DFT results

formula, space group, method, result
monoclinic Ca₄CeN₄, C2/m, r²SCAN, density of states effective mass for electrons 0.51 m₀; effective density of states at the conduction band edge at 300 K 9e+18 per cm³; energy distance from the lowest conduction band to the next 0.95 eV; effective mass of holes 1.6 m₀; DOS effective mass m*_DOS (holes) 2.3 m₀; effective valence band density of states (300 K) 8.5e+19 per cm³
orthorhombic AgLaSrTe₃, Pnma, r2SCAN + SOC, energy separation of the spin-split valence bands 0.00 meV; valence-band linear Rashba/Dresselhaus spin-splitting coefficient 0.00 eV Å; magnitude of the conduction-band spin splitting 0.00 meV; spin-splitting parameter α of the conduction band 0.00 eV Å
cubic Ni₉Se₈, Fm-3m, r²SCAN, shear modulus G 37.9 GPa; modulus of elasticity 99.7 GPa; ν 0.31; volumetric mass density 6.68 g cm⁻³; bulk modulus (K) 89.7 GPa; AU 0.00
trigonal CmH₂Cl, P-3m1, HSE, theoretical Eg 2.6 eV